At the DFT (PBEsol) level, AlInPSb (space group P3m1, no. 156) (+0.75% (11-20) biaxial strain) shows an energy relative to the unstrained cell of 1.039 meV/atom and a mean in-plane stress, positive in tension of 0.827 GPa. At the PET-OMAD-S+D3(BJ) (machine-learned potential) level, MoSSe (space group P-6m2) (+1% biaxial strain in the (0001) plane) shows an energy relative to the unstrained cell of 2.820 meV/atom and a mean in-plane stress, positive in tension of 2.546 GPa. At the PBE+D3(BJ) level, AlBNAs (space group P-6m2, no. 187) (-0.5% (0001) biaxial strain) shows an energy relative to the unstrained cell of 1.335 meV/atom and a mean in-plane stress, positive in tension of -2.789 GPa. At the revPBE level, MoWSi4 (space group P2, no. 3) (+3% biaxial strain in (001), no Poisson relaxation) (remark: doubtful: it includes the strain energy of another functional's geometry) shows an energy relative to the unstrained cell of 3.979 meV/atom.